Crystal; System; Method; Remark; Result
atomic O adsorbed on Mo(110) precovered with 1.1 PhEt per nm²; 1.75 nm² cell, PhEt: ethylbenzene; rev-vdW-DF2; this method missed its lab check on clean surfaces; E_form using H2O gas and H2 gas as references -1.85 eV
CH2CH adsorbed on Ir(111) precovered with 3.9 CH3C per nm²; 1.03 nm² cell; rev-vdW-DF2; this method missed its lab check on clean surfaces; E_form using CH4 gas and H2 gas as references 1.54 eV
Al(iPr-amd)I adsorbed on Al/Co-terminated CoAl(110); iPr-amd: N,N'-diisopropylacetamidinate; optB88-vdW//rev-vdW-DF2; "the same calculation in rev-vdW-DF2 missed its lab check; a bond is so stretched that an adsorbate may be little more than its pieces; some starts fell apart, so it may be short-lived"; formation energy E_f with respect to solid aluminum and gaseous CH4, NH3, HI and H2 1.23 eV
substitutional F on the O site in amorphous Ga-Zn-O (Ga:Zn = 2:1); at an O site originally bonded to Zn at 1.93 Å, Ga at 1.93 Å, Ga at 1.95 Å, Zn at 2.08 Å, Fermi level at the conduction band minimum, against ½F2 and ½O2; DD-PBE0; "a learned potential made the glass; not checked against measurements; one site in one model; may include the glass's own relaxation"; "defect formation energy E^f[X^q] for q = +1 0.44 eV; defect formation energy E^f[X^q] for q = -1 -0.33 eV"
F_O in amorphous In-Ga-Zn-O (In:Ga:Zn = 1:4:1); at an O site originally bonded to Ga at 1.80 Å, Ga at 1.81 Å, Ga at 2.03 Å, Fermi level at the conduction band minimum, against ½F2 and ½O2; HISS; "a learned potential made the glass; not checked against measurements; one site in one model; the ion has left its site, so it's more like an interstitial near a neutral vacancy"; defect formation energy E^f[X^q] for q = -1 0.30 eV
CH3CH on Si-terminated NiSi2(111); -; RPBE//rev-vdW-DF2; the same calculation in rev-vdW-DF2 missed its lab check; E_form using CH4 gas and H2 gas as references 2.36 eV
N-precovered Ru(0001) (5.9 N per nm²) with adsorbed RuCl2(CO); 1.02 nm² cell; optB88-vdW//rev-vdW-DF2; "the same calculation in rev-vdW-DF2 missed its lab check on clean surfaces; the layer rearranges into a higher form than its reference, and a lower one may exist"; formation energy E_f with respect to solid ruthenium and gaseous CH4, H2O, HCl and H2 0.22 eV
adsorbed Al(CH3CH(CH2)CH3)Cl on RuAl(100) with Al termination; -; optB88-vdW//rev-vdW-DF2; the same calculation in rev-vdW-DF2 missed its lab check; formation energy relative to Al(s), CH4(g), HCl(g) and H2(g) 0.19 eV
CH3N(CH2)CHCHN(CH2)CH2 on Ni-terminated δ-Ni2Si(100), axes b < a < c; -; rev-vdW-DF2; this method missed its lab check; formation energy referenced to gas-phase CH4, NH3 and H2 5.94 eV
SiH2SiH2 adsorbed on Co/Si-terminated CoSi(100); -; optB88-vdW//rev-vdW-DF2; the same calculation in rev-vdW-DF2 missed its lab check; E_form using SiH4 gas and H2 gas as references -1.83 eV
interstitially incorporated N2 molecule in amorphous-phase In2O3; at a site beside a void where it rests at charge 0 as an N2 molecule, with N bonded to no metal, and N bonded to no metal, Fermi level at the conduction band minimum, against N2 gas; HSE06 (relaxed in HSE06); "a learned potential made the glass; not checked against measurements; without dispersion; one site in one model"; defect formation energy E^f[X^q] for q = 0 1.12 eV
SiICH2CHCH2 adsorbate on a Ni/Si-terminated NiSi(010) slab (bulk axes b < a < c); -; rev-vdW-DF2; this method missed its lab check; formation energy referenced to gas-phase CH4, SiH4, HI and H2 -0.34 eV